Simulation summary

Q: What does r2SCAN give for hexagonal LiCeSn (space group No. 186)?
A: The μ<sub>0M</sub> is 0.039 T and the electron spin polarisation at ε<sub>F</sub> is 18 %.

Task: estimate the r2SCAN result for K₃GdGe₃O₈(OH)₂ (space group Pnma).
Answer: μ<sub>0M</sub> 0.29 T

Q: What does r2SCAN+U give for rhombohedral LiV<sub>2</sub>O<sub>4</sub> (space group No. 166)?
A: The μ<sub>0M</sub> is 0.50 T and the electron spin polarisation at ε<sub>F</sub> is 100 %.

Task: estimate the r2SCAN+U result for rhombohedral TlFe<sub>3</sub>(SO<sub>4</sub>)<sub>2</sub>(OH)<sub>6</sub> (space group No. 166).
Answer: μ<sub>0M</sub> 0.21 T